DFT results

DFT (PBEsol) predicts that the (110) surface of Zr2TaFe in P4mm (4.4 Å film) has a density of states within about 0.2 eV of the Fermi level of 1.252 states/eV per atom and a largest spin moment on one atom of 0.000 μB.